Simulation summary

compound  symmetry  system  theory  result
(NO)(PF6)  P1  element: O, hole: whole  r2SCAN, with a whole hole  first inflection point of the O K-edge with a full core hole 535.1 eV; energy of the first absorption maximum at the oxygen K edge in the full-core-hole (FCH) approximation 535.4 eV; X-ray absorption cross section at the first maximum of the oxygen K edge in the full-core-hole approximation 7.645 Mb; O K-edge XANES main peak position with a full core hole 535.4 eV
YFeB2  Pnma  (101) surface  r2SCAN  E$_{vac}$ − E$_{F}$ 2.66 eV